| Crystal | Symmetry | Functional | Remark | Energy of mixing from Lu6AsS4 and Lu6PS4 in the Cmcm structure [meV/atom] |
|---|---|---|---|---|
| Lu12AsPS8 | Amm2 | hybrid DFT (HSE06) | doubtful: the cell and its end members may not have kept one structure | 0.241 |